Simulation summary

(001)-oriented polar orthorhombic ZrO2 (space group Pca2_1) between short-circuited (110)-oriented tungsten electrodes, thickness 8 cation planes, bcc W matched in-plane to the film, ideal abrupt single-domain model, P measured from the cubic fluorite reference, per outermost cation at the top interface 1/2 O taken out and 1/2 N put in, P directed at the top interface; PBEsol with a finer k-mesh on r²SCAN+rVV10 geometries (remark: not checked against measurements; includes any change in the interface's reconstruction); energy change from the stoichiometric interface (relative to O2 and N2 at 0 K, uncorrected) 1.80 eV per O replaced
(001)-oriented polar orthorhombic HfO2 (space group Pca2_1) between short-circuited (110)-oriented tungsten electrodes, thickness 8 cation planes, bcc W matched in-plane to the film, ideal abrupt single-domain model, P measured from the cubic fluorite reference, per outermost cation at the top interface 1/2 O taken out and 1/2 N put in, P directed at the top interface; PBEsol on r²SCAN+rVV10 geometries (remark: not checked against measurements; includes any change in the interface's reconstruction); energy change from the stoichiometric interface (relative to O2 and N2 at 0 K, uncorrected) 1.98 eV per O replaced